First-principles data

r2SCAN, of the electrons alone, at long wavelengths predicts that orthorhombic InI (indium iodide) (space group #63) has a birefringence Δn of 0.272 and a refraction index of 3.020. r2SCAN, of the electrons alone, at long wavelengths gives tetragonal Tl2CdSnTe4 (thallium cadmium tin telluride) (space group #121) a birefringence Δn of 0.161 and a refraction index of 3.430. HSE06, of the electrons alone, at long wavelengths gives CsClF2 (space group P63/mmc) a birefringence Δn of 0.194 and a refraction index of 1.397. r2SCAN, of the electrons alone predicts that tetragonal BLi3N2 (space group #139) has a birefringence Δn of 0.307 and a refraction index of 1.933. HSE06, of the electrons alone, at long wavelengths predicts that tetragonal GaAlP2 (gallium aluminum phosphide) (space group #115) has a birefringence Δn of 0.001 and a refraction index of 2.840. r2SCAN, of the electrons alone, at long wavelengths predicts that β-TeO2 (space group Pbca) has a birefringence Δn of 0.312 and a refraction index of 2.199. Measurements on it find a size of the birefringence of 0.35 (tellurite, single crystal, at 671 nm) and a refractive index of 2.18 (tellurite, orthorhombic, at 671 nm). r2SCAN, of the electrons alone, at long wavelengths gives monoclinic K3LiAu2P2 (potassium lithium gold phosphide) (space group #12) a birefringence Δn of 0.797 and a refraction index of 2.574. HSE06, of the electrons alone, at long wavelengths predicts that tetragonal F4O3Ta2 (space group #83) has a birefringence Δn of 0.030 and a refraction index of 1.604.